{"formula": "amorphous ternary oxide containing gallium and zinc in a mole ratio of 1 to 5", "case": "Ga atom (neighbours O at 1.90, 1.91, 1.92, 1.94 and 2.16 Å; nearest metal Zn at 2.75 Å; 4.41 Å from the defect) at an O vacancy (charge +1; the missing O was bonded to 1 Ga and 3 Zn; nearest metals Ga at 1.7 Å, Zn at 2.0 Å, Zn at 2.6 Å, Zn at 2.8 Å and Ga at 3.2 Å)", "xc": "DFT-r2SCAN", "remark": "not checked against measurements; a learned potential made the glass; this method's Ga and In couplings were 30 to 70% too small in two measured radicals; the isotropic part lacks core polarization; this form is never the stable one in HSE06", "isotropic hyperfine coupling a_iso of gallium-69 [MHz]": 23.1, "smallest-magnitude principal value of the ⁶⁹Ga hyperfine tensor [MHz]": 21.1, "⁶⁹Ga HFC tensor principal value of intermediate magnitude [MHz]": 21.3, "⁶⁹Ga hyperfine coupling Azz (largest-magnitude principal value) [MHz]": 26.8}
{"formula": "Ni/Si-terminated NiSi(010) with one Si atom 3.3 Å below the surface replaced by Ru", "case": "shortest axis b, longest axis c", "xc": "rev-vdW-DF2", "remark": "this method missed its lab check on pure metals", "E_f(Ru_Si) with respect to solid Ru and Si [eV]": 1.75, "energy change on moving the impurity to this site from an equivalent site 5.0 Å below the surface [eV]": -1.00}